* Ti(OiPr)4 adsorbed on hydroxylated α-Al2O3(0001), with 15.3 bridging OH per nm², coverage 0.73 per nm², intact: RPBE-D3//r2SCAN+rVV10 (remark: not checked against measurements) adsorption energy, defined as E(adsorbate/surface) − E(surface) − E(free adsorbate) -1.65 eV
* InGaZnO₄ in the amorphous phase, In atom (bonded to 6 O; 2.91 Å from the defect) at interstitial H (charge +1; as a hydroxyl; nearest metals Zn at 2.2 Å, Ga at 2.4 Å, In at 2.7 Å, Ga at 2.8 Å and In at 2.9 Å): r²SCAN (remark: not checked against measurements; a learned potential made the glass; without the cell's charged background, about 0.2 eV higher per unit of positive charge; with the core hole its sign may differ) ΔEB(In 1s, initial state) with respect to the pristine-film In average -0.47 eV, In 1s binding energy shift in the initial-state approximation, relative to the same atom without the defect 0.00 eV
* Ga-substituted m-phase Hf₀.₅Zr₀.₅O₂ (P21/c) with a Ga cation fraction of 6.25% and a compensating O-vacancy fraction of 1.56%, εxx = εyy = 0% referred to the polar phase's (001) plane, this phase's own lowest-energy orientation, one SQS realization, Hf₁₅Zr₁₅Ga₂O₆₃: LDA (remark: not checked against measurements) ΔE vs. polar Pca21 film -30.7 meV per formula unit
* the aqueous cleavage of the Sn-O bond of Sn(OH)3-OSn(OH)3 (a cluster model of SnO2) by F⁻, 1 further explicit water, etchant at 1 mol/L, a path on which the metal first binds the new group: LC-ωPBE-D3(BJ)/SMD//B3LYP-D4 (remark: this method missed its lab check; the change with temperature is unreliable; the metal has fewer neighbors than in many solids, so may react far more easily than its film; the metal may hold too few waters; with so few waters the separated reactants lie too high, so the etchant seems too reactive; ωB97M-V's barriers on metals are below measured ones; forms with a further bridge, which can be much lower, were left out) log10(k_Eyring/s⁻¹) per bond at 80 °C with 1 mol/L etchant 2.4